Simulation summary

| Crystal | Functional | Plasma frequency ω<sub>p</sub> [eV] | r.m.s. band velocity at the Fermi level [×10⁶ m/s] | ħω_ln [meV] | Allen–Dynes root-mean-square phonon frequency ω<sub>2</sub> [meV] | Electron-phonon coupling constant λ times mean square phonon energy [meV²] | Median phonon energy weighted by α²F(ω)/ω [meV] |
|---|---|---|---|---|---|---|---|
| cubic Laves phase Mo<sub>2</sub>Zr | DFT-r2SCAN | 5.1 | 0.60 | 19 | 21 | 130 | 21 |